First-principles data

HSE06 hybrid DFT predicts that Sr on Ga's site in GaAlSb2 (space group P-4m2) (an ordered alloy) has a distance from the Sr atom to its nearest neighbour, Sb (charge 0) of 3.06 Å, a displacement of the Sr atom from the lattice site (charge 0) of 0.88 Å, a distance from the Sr atom to its nearest neighbour, Sb (charge -1) of 3.09 Å and a displacement of the Sr atom from the lattice site (charge -1) of 1.00 Å.